Computed values

When a LaMgNi4(110) slab (space group F-43m) (outermost layer a half-occupied layer of Ni, subsurface LaMgNi2) is calculated with DFT-r2SCAN, the surface energy is 1.45 J/m2.
We ran DFT-r2SCAN on a ZnGa2O4(011) slab (space group Imma) (outermost layer a half-occupied layer of Zn2Ga, subsurface O) and found that its surface energy is 1.70 J/m2.
When the (001) surface of BaNiIn (space group C2/m) (ending in Ba over In) is calculated with DFT-r2SCAN, the surface energy is 0.47 J/m2.
We ran r2SCAN+U on an AgFe(SeO3)2(100) slab (space group Pna2_1) (outermost layer O, subsurface O, Se, O and Ag) and found that its surface energy is 0.79 J/m2.
We ran r2SCAN+U+rVV10 on a (NH4)2VOF4(100) slab (space group Pna2_1) (outermost layer a half-occupied layer of H, subsurface NH2 (out of NH2V), O, 2 F (out of HF2), H (out of HF2), V (out of NH2V), H, H, a half-occupied layer of H and H) and found that its surface energy is 0.35 J/m2.
We ran r2SCAN+rVV10 on a CaIn3Bi4(100) slab (space group C2/m) (outermost layer a half-occupied layer of Bi, subsurface CaIn3) and found that its surface energy is 0.53 J/m2.
We ran r2SCAN+rVV10 on a Cd4BeTe5(110) slab (space group I-4) (outermost layer a half-occupied layer of Te, subsurface Cd) and found that its surface energy is 0.62 J/m2.
We ran DFT-r2SCAN on an AgRu(SO4)2(10-1) slab (space group C2/m) (outermost layer O, subsurface 3 O) and found that its surface energy is 0.46 J/m2.
When the (001) surface of RhAu2Zn3 (space group P4/mmm) (ending in half a plane of Zn over Au, Zn and Rh) is calculated with DFT-r2SCAN, the surface energy is 1.15 J/m2.
When a pseudobrookite Fe2TiO5(110) slab (outermost layer 2 O, subsurface O) is calculated with r2SCAN+U, the surface energy is 0.96 J/m2.
We ran DFT-r2SCAN on a FeCo(110) slab (space group Fd-3m) (outermost layer FeCo, subsurface FeCo) and found that its surface energy is 2.55 J/m2.
When a Sr5Sb3F(101) slab (space group I4/mcm) (outermost layer a half-occupied layer of Sr, subsurface Sb) is calculated with r2SCAN+rVV10, the surface energy is 0.70 J/m2.
When a SrSbAsO6(0001) slab (space group P312) (outermost layer a half-occupied layer of Sr, subsurface 3 O) is calculated with DFT-r2SCAN, the surface energy is 1.04 J/m2.
We ran r2SCAN+rVV10 on a Bi2AlSe2BrCl4(010) slab (space group P-1) (outermost layer Cl, subsurface a half-occupied layer of Br and Bi) and found that its surface energy is 0.34 J/m2.
We ran DFT-r2SCAN on the (11-1) surface of HfZrO4 (space group P21/c) (ending in O over HfZrO2) and found that its surface energy is 1.19 J/m2.
When a Cs2Na3TlO4(001) slab (space group P2_1/c) (outermost layer Na, subsurface Na and O) is calculated with DFT-r2SCAN, the surface energy is 0.36 J/m2.